[PET-OMat-S (machine-learned potential)] Hf4AuN2S (P-6m2): atomic volume = 15.2 Å3/atom
[PBE0] In₃AlN₃P (P3m1, #156) (remark: doubtful: the run may have ended in a false, metastable or unconverged electronic or spin state): calculated lowest direct bandgap = 0.357 eV
[r²SCAN] Li₂PbGeSe₂S₂ (Fmm2, #42): ΔEf = -0.91 eV per atom
[HSE] Ta₂TiAl₉ (Fmmm, #69): calculated band gap = 0.00 eV
[GGA-PBEsol] MgGe5 (P-62m): average DOS within approximately ±0.2 eV of the Fermi level = 0.435 states/eV per atom
[r²SCAN] RbAgBr₂ (R3̄m, #166): lowest optical phonon frequency at Γ (imaginary shown as negative) = 53.45 cm^-1, orientationally averaged electronic relative permittivity εr,∞ = 3.376, polarization-averaged long-wavelength refractive index = 1.837, refractive index difference ne − no = -0.084
[GGA-PBEsol] CaLaIn₄ (Imm2, #44), -3% strain along [100], no Poisson relaxation: lowest optical phonon frequency at Γ (imaginary shown as negative) = 36.77 cm^-1
[LDA] Cs₂RuBrCl₅ (I4mm, #107): average DOS within approximately ±0.4 eV of the Fermi level = 0.493 states/eV per atom, spin polarization near EF = -80.20 %, largest local magnetic moment (spin contribution) = 1.399 Bohr magnetons
[PET-OMat-S (machine-learned potential)] IrCu2Al (F-43m): atomic volume = 13.1 Å3/atom
[r²SCAN50] HfSn₃O₈ (Pm, #6), cell parameters taken from HfTi₃O₈: calculated lowest direct bandgap = 7.601 eV
[r²SCAN] ZrNiSi₂ (P4/nmm, #129): average DOS within approximately ±0.2 eV of the Fermi level = 0.588 states/eV per atom, G_VRH = 89.85 GPa, polycrystalline Young's modulus (Hill) = 222.3 GPa, C11 = 249.7 GPa, C12 = 81.04 GPa, C13 = 104.5 GPa
[HSE] CaMnF6 (R-3), -4.5% uniaxial strain along [0001], other dimensions held: calculated band gap = 5.68 eV
[r²SCAN+D3(BJ)] Hf₂SnS₄Se₂ (P3̄m1, #164) (remark: without LO-TO splitting): maximum zone-center phonon frequency (no LO-TO splitting) = 324 cm^-1
[GGA-PBEsol] GaAl₃PAs₃ (Cm, #8), ε_biax = -1% in the (010) plane: static dielectric constant ε0 = 11.9
[GGA-PBEsol] CdZnO₂ (I4₁/amd, #141): atomic volume = 11.5 Å3/atom
[r²SCAN] AgAuIn₂S₄ (I4̄, #82): calculated lowest direct bandgap = 0.248 eV
[GGA-PBEsol] Cs₂AgTaSe₄ (Fddd, #70): theoretical density = 5.291 g/cm³, average nearest-neighbor distance ⟨dNN⟩ = 2.737 angstrom, lattice constant a = 6.034 angstrom, b = 14.45 angstrom, cell parameter along the c axis = 25.06 angstrom, mean bond length at the Ta site for 4-fold coordination = 2.413 angstrom
[GGA-PBEsol] KRbAgRhF6 (F-43m): orientationally averaged electronic relative permittivity εr,∞ = 3.608, polarization-averaged long-wavelength refractive index = 1.900, refractive index difference ne − no = 0.000
[HSE] VWMo2Si8 (P4/mmm): ΔEf = -0.48 eV per atom
[HSE] KInO₂ (R3̄m, #166), cell parameters taken from KLuO₂: lowest optical phonon frequency at Γ (imaginary shown as negative) = 97.79 cm^-1
[OFR2] VZrCrRu (P4mm, #99), cell parameters taken from TaZrCrRu (remark: doubtful): average DOS within approximately ±0.2 eV of the Fermi level = 0.739 states/eV per atom, average vF = 3.334 10⁵ m/s, spin polarization near EF = -55.94 %, largest local magnetic moment (spin contribution) = 1.458 Bohr magnetons
[BEEF-vdW] Zr₃Te₅Se (R3, #146): ΔEf = -0.94 eV per atom
[r²SCAN+rVV10] Ti₂SSe₃ (P3̄m1, #164): calculated band gap = 0.00 eV
[HSE] NiCu4 (I4/m): average DOS within approximately ±0.4 eV of the Fermi level = 0.296 states/eV per atom